- polar Pca2₁ ZrO2 with cation-site fractions of 9.38% Y and 9.38% V, zero pressure, one Zr26Y3V3O64 SQS: HSE06 hybrid DFT (remark: not checked against measurements; the polar phase is strongly distorted; uncertain, as one strain is very soft) VRH bulk modulus 151 GPa, arithmetic mean of the Voigt and Reuss shear moduli 48 GPa
- MgAg2Cd intermetallic (Fm-3m): RPBE (remark: not checked against measurements) product of bulk resistivity and electron mean free path, ρ₀λ, for constant mean free path 9.72 ×10⁻¹⁶ Ω m²
- dissociative electron capture by gaseous Zr(O)H2 to give ZrH2⁻ and atomic oxygen: PBE0-D3(BJ)//ωB97X-D3(BJ) (remark: not checked against measurements) thermodynamic threshold energy at 0 K 7.07 eV
- hydroxylated α-Al2O3(0001), with 15.3 bridging OH per nm², band of the O-H stretch of OH bonded to two Al (one mode per cell) at the reacting site after the step O-H* + MoOCl4 → O-MoOCl3* + HCl, 1.4 nm² cell: r2SCAN+rVV10 (remark: not checked against measurements; the product may have lower forms) infrared intensity per cell for polarization perpendicular to the surface 11 km/mol